- Mn4Rh4Ir3RuSi4 in P-43m: PBEsol near-Fermi-level density of states (DOS, window half-width ≈ 0.4 eV) 0.504 states/eV per atom, spin polarisation of the electronic states near the Fermi level 2.96 %, largest atomic spin magnetic moment 3.573 Bohr magnetons
- trigonal Sr3Sc2HfO9 in P-3m1: SCAN+rVV10 near-Fermi-level density of states (DOS, window half-width ≈ 0.4 eV) 0.713 states/eV per atom
- Y2Pd12BiAs in I4/mmm: MS-PBEl near-Fermi-level density of states (DOS, window half-width ≈ 0.4 eV) 0.482 states/eV per atom
- tetragonal NpMn2Si2 in P4/mmm: HSE06 near-Fermi-level density of states (DOS, window half-width ≈ 0.4 eV) 0.505 states/eV per atom, spin polarisation of the electronic states near the Fermi level -21.66 %, largest atomic spin magnetic moment 3.308 Bohr magnetons
- rhombohedral Zr3TaSe8 in R-3m: OFR2 near-Fermi-level density of states (DOS, window half-width ≈ 0.4 eV) 0.336 states/eV per atom
- orthorhombic HfPd6Al in Cmmm, Cmmm site ordering: r²SCAN near-Fermi-level density of states (DOS, window half-width ≈ 0.4 eV) 0.440 states/eV per atom, ΔE relative to the P4/mmm configuration 15.76 meV atom⁻¹
- orthorhombic La2GaAl2Sn in Ama2: PBEsol near-Fermi-level density of states (DOS, window half-width ≈ 0.4 eV) 0.461 states/eV per atom, relative energy vs. the P-6m2 ordering with 25% heteroatomic pairs -24.20 meV atom⁻¹
- Sr5Ga5Sn in P-6m2: vdW-DF near-Fermi-level density of states (DOS, window half-width ≈ 0.4 eV) 0.365 states/eV per atom
- trigonal Pt5Se6Te4 in P-3m1: r²SCAN+rVV10 near-Fermi-level density of states (DOS, window half-width ≈ 0.4 eV) 0.337 states/eV per atom, Voigt–Reuss–Hill shear modulus 31.95 GPa, Hill Young's modulus EH 79.44 GPa, C11 174.9 GPa, C12 58.90 GPa, C13 36.40 GPa
- orthorhombic UWB4 in Cmmm, (001)-plane biaxial strain: +2%: PBEsol near-Fermi-level density of states (DOS, window half-width ≈ 0.4 eV) 0.861 states/eV per atom, spin polarisation of the electronic states near the Fermi level 14.70 %, strain energy per atom 10.61 meV atom⁻¹, avg. in-plane stress (+ = tension) 8.071 GPa
- monoclinic Ti8CoIr in P21/m: r²SCAN near-Fermi-level density of states (DOS, window half-width ≈ 0.4 eV) 1.179 states/eV per atom
- Nb2Fe3Co in P63/mmc, at 12 GPa: MS-PBEl (remark: doubtful) near-Fermi-level density of states (DOS, window half-width ≈ 0.4 eV) 1.046 states/eV per atom, spin polarisation of the electronic states near the Fermi level 7.74 %, largest atomic spin magnetic moment 1.371 Bohr magnetons